First-principles data

At the r2SCAN+rVV10 level, Mo₄SSe₃Te₄ (Pm, monoclinic) shows an enthalpy of formation of -0.52 eV per atom.
According to DFT-PBEsol, SnCdSSe (R3m, rhombohedral) has a compression modulus of 66 GPa.
According to SevenNet-0 (machine-learned potential), RuHfSr₂O₆ (P4/mmm, tetragonal) has a compression modulus of 155 GPa.
According to PBE+D3(BJ), Co5BiO12 (C2/m) has a volume per atom of 10.8 Å³ per atom.
At the SevenNet-0 (machine-learned potential) level, RuCoSn2 (P21) shows a lowest ω_opt(Γ) (< 0 if imaginary) of 40.82 1/cm.
At the DFT-r2SCAN level, 2H-CuInO2 (P63/mmc) (+3.6% shear strain between [11-20] and [0001]) shows a calculated smallest direct gap of 1.179 eV.
At the DFT-PBE level, SiGe (P6₃/mmc, hexagonal) shows a density of electronic states g(E) within roughly 0.2 eV on either side of the Fermi level of 0.371 states/eV per atom, a modulus of rigidity (Hill average) of 26.58 GPa, an isotropic Young's modulus in the Voigt–Reuss–Hill (VRH) scheme of 71.06 GPa and a relative energy vs. the P3m1 polymorph of 320.0 meV/atom.
According to DFT-PBE, Co₄Li₃O₄F₃ (I4/mmm, tetragonal) ((001)-plane biaxial strain: -2%) has a maximum site-projected spin moment of 2.429 μ_B, an E(ε) − E(0) of 4.880 meV/atom and an average in-plane normal stress (+ tensile, − compressive) of -0.987 GPa.
At the DFT (LDA) level, AlSc₂ (P6₃/mmc, hexagonal) shows a density of electronic states g(E) within roughly 0.2 eV on either side of the Fermi level of 1.366 states/eV per atom.
According to DFT-PBE, KLaSn2O6 (Pmm2) has an enthalpy of formation of -2.11 eV per atom.
At the DFT-PBEsol level, BiAlFe₆N₂ (Fm3̄m, cubic) shows a magnetic moment per atom of 1.06 μB/atom.
At the MS2 level, Fe₂CdO₄ (I4₁/amd, tetragonal) shows a magnetic moment per atom of 0.00 μB/atom.
According to DFT-PBEsol, Ti2GaAl (P4/mmm) has a density of electronic states g(E) within roughly 0.2 eV on either side of the Fermi level of 0.819 states/eV per atom and a mean carrier speed at the Fermi energy of 3.490 10⁵ m/s.
At the DFT-PBEsol level, Ni₆Ge₂P (P6̄2m, hexagonal) (under 6 GPa pressure) shows a density of electronic states g(E) within roughly 0.2 eV on either side of the Fermi level of 0.216 states/eV per atom.
At the rev-vdW-DF2 level, GaIn₃P₂As₂ (P4̄m2, tetragonal) (+1.5% shear, axes [100] and [001]) shows an E(ε) − E(0) of 0.658 meV/atom and a shear stress τ of 0.549 GPa.
According to PBEsol+D3, cubic CsHgCl3 (Pm-3m) (-0.75% uniaxial strain along [110]) has a calculated band gap of 0.00 eV.
According to DFT-r2SCAN, V₄CaO₈ (R3̄m, rhombohedral) has a maximum site-projected spin moment of 1.548 μ_B.
According to HSE06@PBE, Hf₂SrBaO₆ (P4/mmm, tetragonal) has a calculated band gap of 5.39 eV.
At the PET-OMat-S (machine-learned potential) level, Sn₂Cu₃La (P6/mmm, hexagonal) (remark: without LO-TO splitting) shows a highest Γ-point phonon frequency of 213 1/cm.
At the GLLB-SC level, GeSi₃O₈ (Pmmm, orthorhombic) ((001)-plane biaxial strain: +2.4%) shows a conduction-band effective mass of 0.42 m_e.
At the PET-MAD-S 1.6 (machine-learned potential) level, Zn₂Cd₃MgS₆ (P3m1, trigonal) shows a lowest ω_opt(Γ) (< 0 if imaginary) of 28.39 1/cm.
At the DFT-PBEsol level, Al2AsSb (Pmn21) (-1.5% uniaxial strain along [010]) shows a maximum first-shell bond length around antimony of 2.652 Å and an average strain perpendicular to the loading direction of 0.392 %.
At the DFT-PBEsol level, β-Si₃N₄ (initialized in the P63/m phase) shows a relative energy vs. the P31c polymorph of -0.56 meV/atom.
According to HSE06@PBE, BaPO₃ (P2₁/c, monoclinic) has a calculated smallest direct gap of 6.677 eV.